[r²SCAN on HSE06 geometries] α-gallium mononitride, P-P pair (P_N–P_N), charge +1, spin 1/2, about Cs symmetry, nucleus: P with 4 Ga at 2.23 to 2.29 Å, part of the defect and with the most spin, mean of 2 alike (remark: this charge is never the stable one): net spin on the atom (in its Voronoi cell) = 0.265 electrons
[DFT-HSE06] hafnium zirconate (Pc, No. 7), F-N pair (F_O–N_O), polar orthorhombic phase, Hf and Zr in alternate (001) planes, charge +1, spin 1/2, on the O site with 1 Hf and 2 Zr at a mean 2.11 Å and the O site with 2 Hf and 1 Zr at a mean 2.11 Å, about C1 symmetry, nucleus: F with 2 Zr at 2.14 to 2.29 Å and 1 Hf at 2.31 Å, part of the defect, 2.85 Å from the atom with the most spin (remark: this charge is never the stable one): net spin on the atom (in its Voronoi cell) = -0.002 electrons
[DD-PBE0 on HSE06 geometries] 4H-carborundum, Mg dopant on a Si site neighboring a vanadium dopant on a Si site, 4H polytype, charge 0, spin 1/2, on the hexagonal site of Si and the quasi-cubic site of Si, about C1 symmetry, nucleus: Si with 4 C at 1.85 to 1.89 Å, 1.85 Å from the atom with the most spin, the higher in isotropic coupling's size of 2 such: net spin on the atom (in its Voronoi cell) = 0.007 electrons
[PBEsol on HSE06 geometries] zinc-blende GaAs (F-43m), Ta on Ga's site, charge 0, spin 1, about Td symmetry, nucleus: Ga with 4 As at 2.45 Å, 8.03 Å from the atom with the most spin, mean of 12 alike: net spin on the atom (in its Voronoi cell) = 0.002 electrons
[PBEsol on HSE06 geometries] HfSiO4 (I41/amd), Ti on Hf's site next to interstitial H, charge 0, spin 1/2, about C1 symmetry, nucleus: Ti with 8 O at 2.03 to 2.33 Å, part of the defect and with the most spin: net spin on the atom (in its Voronoi cell) = 0.889 electrons
[DFT-HSE06] o-hafnium(IV) oxide (Pca2_1, No. 29), La-Zr pair (La_Hf–Zr_Hf), charge 0, spin 1/2, about C1 symmetry, nucleus: Hf with 7 O at 2.01 to 2.32 Å, 2.09 Å from the atom with the most spin (remark: a lower, rearranged state exists; the electron may be partly the host's own): net spin on the atom (in its Voronoi cell) = -0.011 electrons, net s spin on the atom (in its PAW sphere) = -0.001 electrons, net p spin on the atom (in its PAW sphere) = -0.001 electrons, net d spin on the atom (in its PAW sphere) = -0.011 electrons
[DD-PBE0 on HSE06 geometries] monoclinic zirconium(IV) oxide, Sn dopant on a Zr site, charge -1, spin 1/2, about C1 symmetry, nucleus: Sn with 6 O at 2.07 to 2.37 Å, part of the defect and with the most spin (remark: this charge is never the stable one): net spin on the atom (in its Voronoi cell) = 0.390 electrons
[DFT-HSE06] β-trisilicon tetranitride, Si-Ti pair (Si_N–Ti_Si), charge +3, spin 1, on the N site with 3 Si at a mean 1.74 Å, about Cs symmetry, nucleus: Si with 4 N at 1.67 to 1.88 Å and 1 Si at 2.50 Å, 2.95 Å from the atom with the most spin: net spin on the atom (in its Voronoi cell) = 0.003 electrons, net s spin on the atom (in its PAW sphere) = 0.001 electrons, net d spin on the atom (in its PAW sphere) = 0.001 electrons
[DD-PBE0 on HSE06 geometries] diamond cubic elemental silicon, Ag-H pair (Ag_Si–H_i), charge 0, spin 1, about C3v symmetry, nucleus: Si with 4 Si at 2.33 to 2.36 Å, 2.33 Å from the atom with the most spin, mean of 6 alike (remark: not fully relaxed): net spin on the atom (in its Voronoi cell) = 0.032 electrons
[DD-PBE0 on HSE06 geometries] zinc-blende SiGe (F-43m), interstitial Co, an ordered alloy, charge 0, spin 3/2, about Td symmetry, nucleus: Ge with 4 Si at 2.40 to 2.41 Å, 4.86 Å from the atom with the most spin, mean of 4 alike: net spin on the atom (in its Voronoi cell) = 0.016 electrons
[r²SCAN on HSE06 geometries] hexagonal lanthanum sesquioxide, Sn dopant on a La site, charge -2, spin 1/2, about C1 symmetry, nucleus: La with 7 O at 2.34 to 3.04 Å, 3.67 Å from the atom with the most spin (remark: this charge is never the stable one): net spin on the atom (in its Voronoi cell) = 0.048 electrons
[PBEsol on HSE06 geometries] diamond-cubic Ge (Fd-3m), S on Ge's site next to a vacancy of Ge, at the measured lattice, charge +1, spin 1/2, about Cs symmetry, nucleus: Ge with 3 Ge at 2.47 to 2.54 Å, 3.52 Å from the atom with the most spin, mean of 2 alike (remark: probably depends on the cell's size; sensitive to the k-mesh): net spin on the atom (in its Voronoi cell) = 0.044 electrons